Compound & Case & Theory & Remark & Result \\
\hline
amorphous SiO2 surface bearing 4.1 Si-CH3 groups per square nanometer & etch step (*O)3Si(CH3) + HF(g) + H2O(g) → (*O)2SiF(CH3) + *OH + H2O(g) (HF breaking the Si-O back bond, with H2O as the proton's relay), Si center with bond distances of 1.62, 1.64 and 1.67 Å to O and 1.85 Å to C before reaction, 1.62 Å bond cleaved, 1.45 nm² simulation cell & HSE06-D3(BJ)//r2SCAN+rVV10 & one patch of a glass that a learned potential made; one site of one small amorphous model & calculated electronic band gap of the thin slab prior to the step, with surface states included 6.96 eV; highest occupied level of the slab relative to the vacuum level before reaction -7.94 eV; slab conduction band minimum (CBM) including surface states, relative to vacuum, before reaction -0.98 eV; calculated E_gap (thin slab, incl. surface states, TS) 6.86 eV \\
amorphous InGaZnO4 & Ga atom (bonded to 5 O; 3.59 Å from the defect) at an O vacancy holding two H (charge +2; as one H on metal and a hydroxyl; the missing O was bonded to 1 Ga and 3 Zn; nearest metals Zn at 1.8 Å, Zn at 1.9 Å, Zn at 2.7 Å, Ga at 3.1 Å and In at 3.4 Å) & r2SCAN & such values missed their lab check; a learned potential made the glass & quadrupole interaction constant C_Q of the ⁷¹Ga nucleus 22.8 MHz; asymmetry η_Q of the quadrupole coupling tensor 0.33 \\